Relaxed structures from a DFT study of Hf(HN(CH3)2)(N(CH3)2)(NH2) adsorbed on Hf/N-terminated HfN(100)

They can include metastable forms and reference structures, such as a clean host or a free molecule. Learned potentials proposed many of the starting structures, and made any amorphous part.

A slab (C4H15Hf41N43), relaxed in rev-vdW-DF2 with the first 40 atoms held:
103
Lattice="10.1277 0 0 0 10.1277 0 0 0 27.5" pbc="T T F"
N 0.01 0 6
Hf 5.074 0 6
N 3.048 1.013 6
Hf 8.112 1.013 6
Hf 1.023 2.026 6
N 6.087 2.026 6
Hf 4.061 3.038 6
N 9.125 3.038 6
N 2.035 4.051 6
Hf 7.099 4.051 6
Hf 0.01 5.064 6
N 5.074 5.064 6
Hf 3.048 6.077 6
N 8.112 6.077 6
N 1.023 7.089 6
Hf 6.087 7.089 6
N 4.061 8.102 6
Hf 9.125 8.102 6
Hf 2.035 9.115 6
N 7.099 9.115 6
Hf 0.01 0 8.265
N 5.074 0 8.265
Hf 3.048 1.013 8.265
N 8.112 1.013 8.265
N 1.023 2.026 8.265
Hf 6.087 2.026 8.265
N 4.061 3.038 8.265
Hf 9.125 3.038 8.265
Hf 2.035 4.051 8.265
N 7.099 4.051 8.265
N 0.01 5.064 8.265
Hf 5.074 5.064 8.265
N 3.048 6.077 8.265
Hf 8.112 6.077 8.265
Hf 1.023 7.089 8.265
N 6.087 7.089 8.265
Hf 4.061 8.102 8.265
N 9.125 8.102 8.265
N 2.035 9.115 8.265
Hf 7.099 9.115 8.265
Hf 5.069 0.028 10.526
Hf 8.095 1.02 10.524
Hf 1.052 2.033 10.525
N 6.088 2.027 10.547
N 2.036 4.05 10.542
Hf 7.072 4.042 10.527
Hf 0.027 5.056 10.528
Hf 3.055 6.05 10.526
Hf 6.081 7.078 10.52
Hf 9.125 8.101 10.52
Hf 2.043 9.126 10.52
N 0.007 0.008 10.561
N 3.052 1.014 10.571
Hf 4.061 3.038 10.629
N 9.126 3.037 10.551
N 5.07 5.063 10.57
N 8.114 6.068 10.562
N 1.03 7.09 10.552
N 4.062 8.103 10.566
N 7.093 9.114 10.558
Hf 9.126 3.038 12.692
Hf 8.125 6.086 12.711
Hf 1.018 7.098 12.7
Hf 4.063 8.105 12.712
Hf 7.106 9.103 12.705
Hf 10.125 10.114 12.707
Hf 3.023 0.967 12.821
N 8.132 1.004 12.825
N 0.989 2.013 12.791
Hf 6.118 2.008 12.838
N 4.061 3.039 12.823
Hf 2.002 4.071 12.825
N 7.131 4.062 12.808
Hf 5.102 5.109 12.82
N 10.12 5.072 12.835
N 3.036 6.11 12.795
N 9.125 8.101 12.845
N 5.086 10.098 12.809
N 6.093 7.1 12.854
N 2.031 9.103 12.858
Hf 4.031 3.052 14.942
N 5.995 2.078 15.139
N 2.019 4.057 15.174
H 0.969 2.232 15.396
H 2.842 5.993 15.407
H 6.056 1.127 15.525
H 6.785 2.614 15.52
H 10.063 3.705 15.512
H 1.045 5.93 15.527
C 0.933 3.269 15.759
C 1.993 5.394 15.768
H 0.983 3.254 16.873
H 2.038 5.356 16.882
N 3.936 3.088 17.371
H 3.129 1.139 17.502
H 3.023 3.522 17.548
H 4.938 4.944 17.506
H 4.885 1.252 17.772
H 5.959 3.511 17.771
C 3.921 1.74 17.971
C 4.971 3.949 17.972
H 3.76 1.78 19.063
H 4.84 4.046 19.065

A slab (C4H15Hf41N43), relaxed in rev-vdW-DF2 with the first 40 atoms held:
103
Lattice="10.1277 0 0 0 10.1277 0 0 0 27.5" pbc="T T F"
N 0.01 0 6
Hf 5.074 0 6
N 3.048 1.013 6
Hf 8.112 1.013 6
Hf 1.023 2.026 6
N 6.087 2.026 6
Hf 4.061 3.038 6
N 9.125 3.038 6
N 2.035 4.051 6
Hf 7.099 4.051 6
Hf 0.01 5.064 6
N 5.074 5.064 6
Hf 3.048 6.077 6
N 8.112 6.077 6
N 1.023 7.089 6
Hf 6.087 7.089 6
N 4.061 8.102 6
Hf 9.125 8.102 6
Hf 2.035 9.115 6
N 7.099 9.115 6
Hf 0.01 0 8.265
N 5.074 0 8.265
Hf 3.048 1.013 8.265
N 8.112 1.013 8.265
N 1.023 2.026 8.265
Hf 6.087 2.026 8.265
N 4.061 3.038 8.265
Hf 9.125 3.038 8.265
Hf 2.035 4.051 8.265
N 7.099 4.051 8.265
N 0.01 5.064 8.265
Hf 5.074 5.064 8.265
N 3.048 6.077 8.265
Hf 8.112 6.077 8.265
Hf 1.023 7.089 8.265
N 6.087 7.089 8.265
Hf 4.061 8.102 8.265
N 9.125 8.102 8.265
N 2.035 9.115 8.265
Hf 7.099 9.115 8.265
Hf 5.069 0.028 10.526
Hf 8.095 1.021 10.524
Hf 1.052 2.034 10.525
N 6.088 2.027 10.547
N 2.036 4.05 10.542
Hf 7.072 4.042 10.527
Hf 0.027 5.056 10.528
Hf 3.055 6.05 10.526
Hf 6.081 7.079 10.52
Hf 9.125 8.101 10.52
Hf 2.043 9.126 10.521
N 0.007 0.008 10.561
N 3.052 1.014 10.572
Hf 4.061 3.039 10.629
N 9.126 3.038 10.552
N 5.07 5.063 10.569
N 8.114 6.068 10.562
N 1.03 7.091 10.552
N 4.062 8.103 10.566
N 7.093 9.114 10.558
Hf 9.126 3.038 12.692
Hf 8.125 6.086 12.711
Hf 1.018 7.099 12.699
Hf 4.063 8.105 12.712
Hf 7.106 9.104 12.705
Hf 10.125 10.115 12.707
Hf 3.023 0.968 12.821
N 8.132 1.004 12.825
N 0.989 2.014 12.792
Hf 6.118 2.008 12.838
N 4.061 3.039 12.823
Hf 2.002 4.07 12.825
N 7.131 4.062 12.808
Hf 5.103 5.11 12.82
N 10.12 5.072 12.835
N 3.036 6.11 12.794
N 9.125 8.102 12.844
N 5.086 10.098 12.81
N 6.093 7.1 12.854
N 2.031 9.103 12.858
Hf 4.037 3.064 14.942
N 5.993 2.076 15.139
N 2.021 4.061 15.174
H 0.982 2.231 15.403
H 2.833 6.003 15.399
H 6.042 1.124 15.523
H 6.789 2.602 15.523
H 10.068 3.699 15.523
H 1.036 5.931 15.515
C 0.942 3.269 15.766
C 1.986 5.401 15.761
H 0.999 3.255 16.879
H 2.028 5.37 16.875
N 3.991 3.198 17.369
H 4.973 5.07 17.403
H 3.077 3.631 17.547
H 3.212 1.248 17.601
H 6.017 3.663 17.706
H 4.971 1.393 17.828
C 5.029 4.097 17.91
C 4.006 1.878 18.026
H 4.92 4.237 19.001
H 3.867 1.962 19.119

A slab (C4H15Hf41N43), relaxed in rev-vdW-DF2 with the first 40 atoms held:
103
Lattice="10.1277 0 0 0 10.1277 0 0 0 27.5" pbc="T T F"
N 0.01 0 6
Hf 5.074 0 6
N 3.048 1.013 6
Hf 8.112 1.013 6
Hf 1.023 2.026 6
N 6.087 2.026 6
Hf 4.061 3.038 6
N 9.125 3.038 6
N 2.035 4.051 6
Hf 7.099 4.051 6
Hf 0.01 5.064 6
N 5.074 5.064 6
Hf 3.048 6.077 6
N 8.112 6.077 6
N 1.023 7.089 6
Hf 6.087 7.089 6
N 4.061 8.102 6
Hf 9.125 8.102 6
Hf 2.035 9.115 6
N 7.099 9.115 6
Hf 0.01 0 8.265
N 5.074 0 8.265
Hf 3.048 1.013 8.265
N 8.112 1.013 8.265
N 1.023 2.026 8.265
Hf 6.087 2.026 8.265
N 4.061 3.038 8.265
Hf 9.125 3.038 8.265
Hf 2.035 4.051 8.265
N 7.099 4.051 8.265
N 0.01 5.064 8.265
Hf 5.074 5.064 8.265
N 3.048 6.077 8.265
Hf 8.112 6.077 8.265
Hf 1.023 7.089 8.265
N 6.087 7.089 8.265
Hf 4.061 8.102 8.265
N 9.125 8.102 8.265
N 2.035 9.115 8.265
Hf 7.099 9.115 8.265
N 0.01 0.001 10.54
Hf 5.101 0.009 10.527
Hf 0.994 2.018 10.524
N 6.085 2.024 10.548
Hf 4.078 3.031 10.524
Hf 7.104 4.024 10.526
Hf 0.002 5.053 10.521
Hf 3.049 6.078 10.521
Hf 6.092 7.1 10.52
Hf 9.117 8.129 10.525
Hf 2.018 9.124 10.527
N 3.047 1.014 10.551
Hf 8.112 1.012 10.631
N 9.121 3.037 10.574
N 2.038 4.044 10.56
N 5.08 5.064 10.557
N 8.111 6.076 10.566
N 1.016 7.089 10.553
N 4.059 8.112 10.562
N 7.103 9.116 10.57
Hf 3.044 1.013 12.692
Hf 2.049 4.066 12.706
Hf 5.067 5.076 12.704
Hf 8.11 6.074 12.712
Hf 1.026 7.082 12.7
Hf 4.049 8.093 12.711
N 8.113 1.014 12.83
N 1.056 2.039 12.787
Hf 6.059 2.043 12.838
N 4.043 3.046 12.824
Hf 9.152 3.083 12.822
N 7.088 4.08 12.81
N 3.048 6.078 12.845
N 9.138 8.068 12.792
N 2.053 9.108 12.829
Hf 7.073 9.069 12.821
Hf 0.038 10.111 12.821
N 5.042 10.118 12.808
N 0.014 5.076 12.858
N 6.08 7.079 12.854
Hf 8.148 0.96 14.952
N 6.187 1.983 15.129
N 0.047 10.124 15.184
H 2.155 0.342 15.339
H 1.113 1.813 15.398
H 1.018 8.226 15.409
H 9.346 8.189 15.432
H 5.372 1.487 15.515
H 6.162 2.944 15.495
C 1.184 0.76 15.705
C 0.101 8.769 15.743
H 1.238 0.717 16.812
H 0.146 8.784 16.853
H 6.364 9.398 17.077
N 7.792 0.803 17.365
H 7.057 1.52 17.397
H 7.937 8.851 17.694
C 7.183 9.647 17.766
H 9.296 2.168 17.939
H 9.669 0.452 18.251
C 8.875 1.21 18.276
H 6.801 9.683 18.803
H 8.52 1.312 19.317
